According to r2SCAN, Al₆Os₂Ni₃ (Immm, No. 71) has a bulk elastic modulus of 173 GPa.